Calculated properties

- In₉Rh₄La₁₁ in Cmmm, No. 65, face: (1 1 0): DFT-PBEsol (110) surface energy (lowest-energy termination) 0.76 J m-2, Φ_(110) (most stable termination) 2.87 eV
- Sb₃Se₄ in C2/m, No. 12: r2SCAN+D4 sliding barrier ΔE_slide 2.15 meV Å⁻², sliding barrier ΔE_slide (larger value if there are two inequivalent gaps) 2.15 meV Å⁻²
- Ru₉CoTc₃(101) in Pm, No. 6: DFT-r2SCAN surface formation energy 2.7 J m-2
- In₂SbAs in P4̄m2, No. 115, K interstitial (Kᵢ): the study of a defect (r2SCAN+rVV10, against HSE06's band edges) defect formation energy at mid-gap under the most favorable growth conditions 1.17 eV, interstitial formation energy at mid-gap (elemental reference) 0.07 eV
- Sr₂Si₅N₈ in Pmn2₁, No. 31, neutral N vacancy (V_N): r2SCANh change in net spin moment caused by a single vacancy 1 μ_B
- NbZrO₄F in P222₁, No. 17: DFT-HSE06 theoretical direct band gap 4.74 eV
- CuHg2AlS4 in I-42m: r2SCAN+rVV10 formation energy per atom -0.6 eV/atom
- Al₂K₃As₃ in P2₁/m, No. 11: DFT-r2SCAN formation energy per atom -0.7 eV/atom
- ZnZrF₆ (zinc hexafluorozirconate) in R3̄, No. 148: DFT-HSE06 theoretical band gap 8.5 eV
- CuPS in Pnma: DFT-r2SCAN theoretical band gap 0.0 eV
- CdCu₂O₄ in I4₁/a, No. 88: r2SCAN+U formation energy per atom -0.8 eV/atom
- InAgTeSe in I2₁2₁2₁, No. 24: r2SCAN+rVV10 hydrogenic donor ionization energy ED 5.8 meV, effective Bohr radius of a hydrogenic donor 104.4 Å, total (electronic + ionic) dielectric constant ε0 for screening of a point charge 12.0